DFT results

orthorhombic Pca2_1 Hf$_{0.5}$Zr$_{0.5}$O$_{2}$ with Y and Sc on 3.12% and 3.12% of the cation sites and compensating V_O on 1.56% of the O sites (no applied stress, one quasirandom Hf$_{15}$Zr$_{15}$YScO$_{63}$ supercell, single-domain homogeneous reversal by way of the T phase (P4_2/nmc)) was studied in HSE06 on r2SCAN+rVV10 geometries, where its calculated bandgap energy (at the transition state) equals 5.37 eV.
Pca2₁ HfO$_{2}$ with an uncompensated oxygen-vacancy concentration of 3.12% of the O sublattice ((111)-oriented layer strained 0% along both in-plane axes, Hf$_{32}$O$_{62}$ cell) was studied in HSE06 on r2SCAN+rVV10 geometries (remark: not checked against measurements), where its calculated bandgap energy (counting any defect levels) equals 2.17 eV.